Computed values

Compound; Space group; Method; Remark; Mixing enthalpy with respect to P-43n Ag3SbO4 and P-43n Li3SbO4 [meV atom⁻¹]
rhombohedral Li3Ag3Sb2O8; R3; WC; doubtful: it includes the strain energy of another functional's geometry; 24.75